First-principles data

one Cl atom on free-standing monolayer 1H-MoS2 with two S vacancies, one in each face and as close as they can be was studied in RPBE-D3(0) on r2SCAN+rVV10 geometries (remark: r2SCAN+rVV10 missed the one such barrier measured; bonds of the sheet break open; partly strain, at r2SCAN+rVV10's lattice constant), where its barrier height for translocation through the sheet starting from where it lands equals 3.28 eV, its relative energy ΔE at the permeation TS (vs. free atom) equals 0.01 eV, its energy relative to ½ Cl$_{2}$ at the transition state for passing through equals 1.31 eV and its transition-state energy for passing through, relative to an adatom on the pristine sheet equals 0.87 eV.